DFT results

Crystal & Space group & Theory & Main component V$_{zz}$ of the EFG tensor at Ta [×10²¹ V/m²] & Quadrupole asymmetry parameter for tantalum & Absolute value of eQV_zz/h at the tantalum nucleus [MHz] & Highest NQR transition frequency for Ta [MHz] & Main component V$_{zz}$ of the EFG tensor at W [×10²¹ V/m²] & Quadrupole asymmetry parameter for tungsten \\
\hline
Ta$_2$WMo$_2$Si$_3$ (tantalum tungsten molybdenum silicide) & Ibam, orthorhombic & r²SCAN & -5.10 & 0.98 & 391 & 75.1 & 18.6 & 0.77 \\